Computed values

HSE06 run on Mg2Zn3S4O (space group C2, #5) finished: Debye temperature ΘD from the average sound velocity = 374.4 K
MACE-MPA-0 (machine-learned potential) run on ordered CaAs0.25P1.75 (space group Cm, #8) finished: Debye temperature ΘD from the average sound velocity = 361.0 K
PBEsol run on Ti5Co6Cu (space group Immm) finished: Debye temperature ΘD from the average sound velocity = 383.9 K
PBEsol run on Nb2TiC3 (space group C2/m) finished: Debye temperature ΘD from the average sound velocity = 827.5 K
PBEsol run on BaAs2P (space group C2/m) finished: Debye temperature ΘD from the average sound velocity = 239.1 K
PBEsol run on YZrN2 (space group P4/mmm, #123) finished: Debye temperature ΘD from the average sound velocity = 680.1 K
PBEsol run on yttrium tantalate (space group I41md, #109) finished: Debye temperature ΘD from the average sound velocity = 423.7 K
PBEsol run on Y4SiPSe2 (space group P2/m) finished: Debye temperature ΘD from the average sound velocity = 371.4 K
PBEsol run on Ca3Pd4Bi2 (space group C2/m) finished: Debye temperature ΘD from the average sound velocity = 202.5 K
PBEsol run on ordered ZnS0.75Te0.25 (space group I-42m, #121) finished: Debye temperature ΘD from the average sound velocity = 308.3 K
PET-OMat-S (machine-learned potential) run on Nb4WAl (space group C2/m, #12) finished: Debye temperature ΘD from the average sound velocity = 298.1 K
PBEsol run on Ti13Ni2 (space group P-1, #2) finished: Debye temperature ΘD from the average sound velocity = 364.9 K
r²SCAN run on AuAg6In2 (space group C2/m, #12) finished: Debye temperature ΘD from the average sound velocity = 192.3 K
r²SCAN run on Ag3AuSn (space group Cm, #8) finished: Debye temperature ΘD from the average sound velocity = 137.3 K
MACE-MPA-0 (machine-learned potential) run on Ni2Co3RuSi4 (space group P2/m, #10) finished: Debye temperature ΘD from the average sound velocity = 483.9 K
SevenNet-0 (machine-learned potential) run on ordered CdAl0.25Ga0.75AsS (space group R3m, #160) finished: Debye temperature ΘD from the average sound velocity = 216.3 K
PBEsol run on IrAlO4 (space group Cmmm) finished: Debye temperature ΘD from the average sound velocity = 599.6 K
PBEsol run on ScAgGa (space group Immm) finished: Debye temperature ΘD from the average sound velocity = 332.0 K
HSE06 run on Ga5SbAs2Se3 (space group Pmm2, #25) finished: Debye temperature ΘD from the average sound velocity = 259.2 K
MACE-MPA-0 (machine-learned potential) run on Hf2Zr2S3O3 (space group Cm, #8) finished: Debye temperature ΘD from the average sound velocity = 311.3 K
r²SCAN run on GaAlSTe2 (space group Cc, #9) finished: Debye temperature ΘD from the average sound velocity = 220.2 K
SG4 run on FrICl2 (space group R-3m, #166) finished: Debye temperature ΘD from the average sound velocity = 105.2 K
PBEsol run on MgYAl4 (space group Immm, #71) finished: Debye temperature ΘD from the average sound velocity = 489.7 K
PBEsol run on Zr2In (space group Cmcm) finished: Debye temperature ΘD from the average sound velocity = 308.6 K